Simulation summary

We ran HSE06//r2SCAN+rVV10 on initially bare Ge(100), with buckled dimers (p(2×2)), after adsorbing 1.6 S per nm² (1.28 nm² cell) (remark: a rebuilt layer, which a real surface needn't reach; r2SCAN+rVV10 missed its lab check on level shifts) and found that its E_HOMO of the slab's top half (vs. vacuum level) is -5.27 eV and its conduction band edge of the slab's upper half on the absolute (vacuum) scale is -4.29 eV.
When a β-Si3N4(10-10) slab, initially unpassivated, carrying adsorbed hydrogen at an areal density of 13.6 atoms/nm² (1.32 nm² cell) is calculated with HSE06//r2SCAN+rVV10 (remark: a rebuilt layer, which a real surface needn't reach), the E_HOMO of the slab's top half (vs. vacuum level) is -5.86 eV and the conduction band edge of the slab's upper half on the absolute (vacuum) scale is -0.65 eV.
We ran HSE06//r2SCAN+rVV10 on initially bare monoclinic WO3(001), after adsorbing 0.9 HCl per nm² (1.08 nm² cell) and found that its E_HOMO of the slab's top half (vs. vacuum level) is -8.77 eV and its conduction band edge of the slab's upper half on the absolute (vacuum) scale is -6.65 eV.
We ran HSE06//r2SCAN+rVV10 on initially clean GaAs(110) after adsorption of 4.4 Br atoms per nm² (1.35 nm² cell) (remark: a rebuilt layer, which a real surface needn't reach; r2SCAN+rVV10 missed its lab check on level shifts) and found that its E_HOMO of the slab's top half (vs. vacuum level) is -6.20 eV and its conduction band edge of the slab's upper half on the absolute (vacuum) scale is -4.45 eV.
We ran HSE06//r2SCAN+rVV10 on initially bare rutile SnO2(110), after adsorbing 4.7 HF per nm² (1.29 nm² cell) (remark: sensitive to the slab's thickness) and found that its E_HOMO of the slab's top half (vs. vacuum level) is -9.53 eV and its conduction band edge of the slab's upper half on the absolute (vacuum) scale is -5.65 eV.
We ran r2SCAN+rVV10 on the 4H-SiC(000-1) surface with every top-layer C capped by one H, after 1.0 H per nm² are exchanged for Cl (0.98 nm² cell) (remark: on the hexagonally stacked one of this polytype's two terraces; this method missed its lab check on level shifts) and found that its E_HOMO of the slab's top half (vs. vacuum level) is -4.56 eV and its conduction band edge of the slab's upper half on the absolute (vacuum) scale is -1.70 eV.
When hydrogen-terminated diamond(111), one H atom per top C (0.88 nm² cell) is calculated with HSE06//r2SCAN+rVV10, the E_HOMO of the slab's top half (vs. vacuum level) is -4.24 eV and the conduction band edge of the slab's upper half on the absolute (vacuum) scale is -0.72 eV.
When a rearranged form of bare monoclinic ZrO2(001), after adsorbing 11.2 HBr per nm² (1.07 nm² cell) is calculated with r2SCAN+rVV10 (remark: a rebuilt layer, which a real surface needn't reach), the E_HOMO of the slab's top half (vs. vacuum level) is -7.64 eV and the conduction band edge of the slab's upper half on the absolute (vacuum) scale is -4.46 eV.